DFT results

Within M06-2X, Cu1 Gd3 O6 (P-1) is found to have a maximum spin magnetic moment on a single atom of 6.858 μ_B.

Within TASK, copper niobate (P-1) (remark: not the ground state) is found to have a maximum spin magnetic moment on a single atom of 0.681 μ_B.